Calculated properties

## Ag2HgGeS2Se2 (space group C2)
DFT (PBEsol) results
bulk modulus: 53 GPa

## MnZn4 (space group Im-3m)
DFT-LDA results
remark: not the ground state
DOS near EF (about ±0.4 eV): 0.772 states/eV per atom
highest spin moment of any atom: 2.668 μB

## ZrHfNbN3 (space group P3m1), -0.75% biaxial strain in the (0001) plane
PET-OMat-S (machine-learned potential) results
lowest optical-branch frequency at the BZ center (negative for an imaginary mode): 112.9 cm^-1

## Si2Ge3C (space group Imm2), shear strain of +0.75% between the [010] and [100] directions
HSE06 hybrid DFT results
remark: doubtful
theoretical bandgap: 0.3 eV

## LiVOsGe (space group F-43m)
PET-MAD-S 1.6 (machine-learned potential) results
remark: without LO-TO splitting
top zone-centre optical mode: 425 cm^-1

## Ga3B2Sb5 (space group Imm2)
r2SCAN meta-GGA results
atomic volume: 24 Å^3/atom

## Ta6CN5 (space group P-31m)
HSE12 results
DOS near EF (about ±0.4 eV): 0.198 states/eV per atom

## Y4Au3Li (space group P4/mmm), +2.4% (001) biaxial strain
DFT (PBEsol) results
remark: without LO-TO splitting
top zone-centre optical mode: 322 cm^-1